Cl_S in free-standing monolayer 2H-MoS2 by dielectric-dependent range-separated hybrid r2SCAN (remark: a further charge may be stable) -> most stable charge with Fermi level in mid gap 1 e, highest stable charge 1 e, lowest stable charge -1 e